| Crystal | Symmetry | Theory | Remark | Result |
|---|---|---|---|---|
| MnRb2Se3 | Cmcm, #63 | r²SCAN | - | frozen-geometry energy gain of ferromagnetic over antiparallel order 0.9 meV per magnetic atom; change in E_AFM − E_FM per 1% volume expansion 0.02 meV per magnetic atom; local moment size ratio m_FM/m_AFM 1.00; volume change on going from antiparallel to parallel spin order 0.01 % |
| AlFe2Ho | Pmma, #51 | r²SCAN | 4f moments left out | frozen-geometry energy gain of ferromagnetic over antiparallel order 3.7 meV per magnetic atom; change in E_AFM − E_FM per 1% volume expansion -0.43 meV per magnetic atom; local moment size ratio m_FM/m_AFM 1.01; volume change on going from antiparallel to parallel spin order -0.21 % |
| Co3Fe2Er | Cmmm, #65 | r²SCAN | 4f moments left out | frozen-geometry energy gain of ferromagnetic over antiparallel order 167.4 meV per magnetic atom; change in E_AFM − E_FM per 1% volume expansion 0.34 meV per magnetic atom; local moment size ratio m_FM/m_AFM 1.08 |
| L21 GaNbCo2 | - | r²SCAN+rVV10 | - | frozen-geometry energy gain of ferromagnetic over antiparallel order 126.2 meV per magnetic atom; change in E_AFM − E_FM per 1% volume expansion -3.15 meV per magnetic atom; local moment size ratio m_FM/m_AFM 0.91; volume change on going from antiparallel to parallel spin order -0.93 % |
| MnPt2Al4 | R-3m | r²SCAN | - | frozen-geometry energy gain of ferromagnetic over antiparallel order -21.2 meV per magnetic atom; change in E_AFM − E_FM per 1% volume expansion 1.19 meV per magnetic atom; local moment size ratio m_FM/m_AFM 1.00; volume change on going from antiparallel to parallel spin order 0.12 % |
| Al2Fe15Nd2 | R-3m, #166 | r²SCAN | 4f moments left out | frozen-geometry energy gain of ferromagnetic over antiparallel order 111.0 meV per magnetic atom; change in E_AFM − E_FM per 1% volume expansion 0.71 meV per magnetic atom; local moment size ratio m_FM/m_AFM 1.04; volume change on going from antiparallel to parallel spin order 0.53 % |